First-principles data

- monoclinic B₄As₃P (space group No. 8): MS-B86bl enthalpy of mixing ΔH_mix from the P63mc end members BP and BAs 13.24 meV per atom